Calculated properties

PBEsol gives white tin (Sn) a wavenumber of the lowest-lying optical phonon at the Brillouin zone centre (negative if imaginary) of 43.79 1/cm.